Calculated properties

At the HSE06@PBE level, B2NP (space group P-6m2) shows a calculated direct band gap of 0.802 eV. At the PBEsol level, the Mn-Fe-Pt-Pd compound MnFePtPd (space group Pmmm) (under 2.5 GPa) shows an a-axis length of 3.654 angstrom, a cell length b of 3.813 angstrom, a c lattice constant of 3.829 angstrom, a ρ of 12.83 g/cc, an average distance from each atom to its closest neighbor of 2.641 angstrom and a shortest Fe–X distance (X in the first shell) of 2.641 angstrom. According to r²SCAN, Rb2AgSbCl6 (space group Fm-3m) (under biaxial strain of +1.2% in the (111) plane) has an effective mass of electrons of 0.36 m₀. According to r2SCAN+rVV10, Sb4SeS (space group P3m1) (remark: doubtful: it includes the strain energy of another functional's geometry) has a ΔE_f of -0.10 eV/atom. At the PBEsol level, the Au-Ag-Sn compound Au3Ag3Sn2 (space group Pmm2) (uniaxial strain ∥ [010]: +1.6%) shows an a-axis length of 3.013 angstrom, a cell length b of 9.548 angstrom, a c lattice constant of 5.277 angstrom, a ρ of 12.60 g/cc, an average distance from each atom to its closest neighbor of 2.897 angstrom and a shortest Ag–X distance (X in the first shell) of 2.847 angstrom. According to GW (G0W0 from PBEsol), Ge4S2SeTe (space group Pm) (+2% biaxial strain in the (001) plane) has a calculated direct band gap of 0.604 eV. According to PBE, lithium sulfide (Li2S) (space group Fm-3m) (using the Li2Se cell parameters) has an average distance from each atom to its closest neighbor of 2.600 angstrom and a ⟨d⟩ from the S site to its 8 NNs of 2.600 angstrom. At the PBEsol level, CrNbO4 (space group Cmmm) shows a net magnetization of 0.50 μB/atom. At the PBE level, indium aluminum oxide (In3AlO6) (space group R3) shows an effective mass of electrons of 0.18 m₀. At the r²SCAN level, MoFe2B4 (space group Immm) (-0.5% uniaxial strain along [010]) shows a calculated band gap of 0.00 eV. According to LDA, titanium iridium silicide (TiIrSi4) (space group R-3m) (remark: doubtful: it includes the strain energy of another functional's geometry) has a ΔE_f of -0.44 eV/atom. At the PBEsol level, barium ruthenium tantalum oxide (Ba2RuTaO6) (space group P4/mmm) shows a ΔE_f of -2.54 eV/atom.